{"compound": "CuAgAl2Se2Te2", "space_group": "P1", "method": "DFT-r2SCAN", "volume [Å³ per atom]": 25.9}
{"compound": "MoAl3Cu2", "space_group": "P4/mmm", "method": "PET-MAD-S 1.6 (machine-learned potential)", "volume [Å³ per atom]": 13.7}